Calculated properties

Within rev-vdW-DF2, an ordered monolayer of the phosphonic acid C10H6F17O3P (R-PO(OH)2 → RPO3* + H2, R = 1H,1H,2H,2H-perfluorodecyl) on bare Pt(111) (remark: this kind of calculation missed its lab check) is found to have a packing density with the lowest energy per molecule (out of 2.5, 3 and 3.75) of 3.00 molecules/nm².